Simulation summary

Q: What does r2SCAN meta-GGA give for triclinic CuCs3O3 (P-1)?
A: The crystal density is 5.31 g/cm^3, the decomposition energy ΔE_d (compound minus competing phases) is 10 meV/atom and the E_coh is 3.22 eV per atom.

Task: estimate the r2SCAN+U+rVV10 result for rhombohedral WCrCl6 (R3).
Answer: crystal density 3.98 g/cm^3 and decomposition energy ΔE_d (compound minus competing phases) 3 meV/atom

Q: What does r2SCAN meta-GGA give for cubic KCsTe (F-43m)?
A: The crystal density is 3.09 g/cm^3 and the E_coh is 2.46 eV per atom.

Task: estimate the r2SCAN+U result for Fe2VO4 (C2/m).
Answer: crystal density 5.00 g/cm^3 and decomposition energy ΔE_d (compound minus competing phases) 8 meV/atom